Computed values

| formula | system | theory | remark | intensity-weighted band center in the harmonic approximation [1/cm] |
|---|---|---|---|---|
| (101) surface of α-cristobalite SiO2 with 4.9 Q³ silanols/nm² | band of the O-H stretch of weakly hydrogen-bonded OH bonded to Si (the higher in wavenumber of 2 such; 3 modes per cell) at the reacting site before the step O-H* + Hf(OMe)4 → O-Hf(OMe)3* + MeOH, simulation cell of 1.6 nm² | DFT (PBEsol) | such values missed their lab check in r2SCAN+rVV10 | 3588 |